First-principles data

O interstitial near the amorphous Al$_{2}$O$_{3}$/amorphous In$_{3}$GaZn$_{2}$O$_{8}$ interface, site 7.3 Å deep on the a-In$_{3}$GaZn$_{2}$O$_{8}$ side of interface 2, coordination 1 In + 1 O + 1 Zn for q = +2, 2 In + 2 Zn for q = -2 by TASK (remark: one site in one model; a metastable level in HSE06; the glass itself may hold the carrier; the same calculation in HSE06 missed its lab check) => E$_{t}$ − E$_{v}$ (+1/0), a-In$_{3}$GaZn$_{2}$O$_{8}$ 0.03 eV, E$_{t}$ − E$_{v}$ (0/-1), a-In$_{3}$GaZn$_{2}$O$_{8}$ 0.74 eV, E$_{t}$ − E$_{v}$ (-1/-2), a-In$_{3}$GaZn$_{2}$O$_{8}$ 0.55 eV